DFT results

formula; method; remark; result
IrSi on top of c-BN(110); r2SCAN; -; interface energy 4.11 J/m²
Pnma PtSi(011) on R-3m YOF(01-12); r2SCAN+rVV10; this method failed a lab check: work of separation; work of separation 1.10 J/m²